| compound | theory | Hf-S distance to the leaving ligand in the reactant [Å] | total Wiberg-Mayer bond order to the leaving ligand | relaxed force constant of the bond that breaks [N/m] | Bader charge on the leaving ligand in the reactant [e] | electronic dissociation energy to unrelaxed fragments [kJ/mol] |
|---|---|---|---|---|---|---|
| gas-phase reaction Hf(NMe2)3(SH) → Hf(NMe2)3 + SH | PBE0-D3(BJ) | 2.485 | 0.88 | 163 | -0.66 | 433 |